The reaction O-Ti(OMe)3* + H2O → O-Ti(OH)(OMe)2* + MeOH (co-reactant's ligand exchange; following O-H* + Ti(OMe)4 → O-Ti(OMe)3* + MeOH; the grafted Ti is bonded to one O and one OH of the surface) on low-cristobalite SiO$_{2}$(101) carrying 4.9 single (Q³) SiOH groups per 100 Å² (cell area 1.63 nm²) was studied in r²SCAN+rVV10, where its highest occupied level of the slab relative to the vacuum level after the reaction and removal of any gaseous product equals -7.28 eV, its E$_{LUMO}$ − E$_{vac}$ of the slab after reaction, with any gaseous byproduct removed equals -2.22 eV and its post-step minus pre-step surface dipole moment per cell (outward positive, any released gas excluded) equals 0.04 e Å.